- TaMoN<sub>2</sub> [Pmm2, no. 25], Pmm2 order with 33% unlike pairs: BEEF-vdW (remark: doubtful: it includes the strain energy of another functional's geometry) relative energy vs. the Pmm2 ordering with 17% heteroatomic pairs 0.011 meV per atom